Calculated properties

Compound  Space group  Theory  Remark  Energy of mixing from Li2Ag2TiS4 and Li2Au2TiS4 in the I-42m structure [meV/atom]
orthorhombic AgAuLi2S4Ti  I222  HSE06 hybrid DFT  doubtful: it includes the strain energy of another functional's geometry  -0.668